Computed values

Pm-3m BaZrO3(100) on Fd-3m Ge(110), fit 4 was studied in r²SCAN+rVV10 with HSE06 band edges, where its valence band offset (BaZrO$_{3}$ relative to Ge) equals -2.72 eV and its conduction band offset (BaZrO$_{3}$ relative to Ge) equals 1.29 eV.
Within r²SCAN+rVV10 with HSE06 band edges, the Bi$_{12}$GeO$_{20}$ (100)/Si$_{2}$N$_{2}$O (110) heterojunction is found to have a valence band offset (Bi$_{12}$GeO$_{20}$ relative to Si$_{2}$N$_{2}$O) of 0.0362 eV and a conduction band offset (Bi$_{12}$GeO$_{20}$ relative to Si$_{2}$N$_{2}$O) of -3.24 eV.